- BaTiO3/BaZrO3 superlattice (perovskite structure, (001) orientation), 3 and 1 cation planes in turn, stress-free: HSE06 on r2SCAN+rVV10 geometries (remark: not checked against measurements) energy relative to 0.75 perovskite BaTiO3 + 0.25 perovskite BaZrO3 21.6 meV per formula unit